With RPBE on r2SCAN geometries, we obtain for Ru-site Na in amorphous Ru50Ti50 (site average) (remark: not checked against measurements; a learned potential made the glass; some hops end in hardly any well; only 1 site gave a value; sites were chosen for an easy hop of the host's atom) a jump barrier into an adjacent ruthenium vacancy of 0.07 eV.

With r2SCAN, we obtain for Ru-site Hf in amorphous Ru50Ti50 (site average) (remark: not checked against measurements; a learned potential made the glass; some hops end in hardly any well; only 2 sites gave a value; sites were chosen for an easy hop of the host's atom) a jump barrier into an adjacent ruthenium vacancy of 0.36 eV.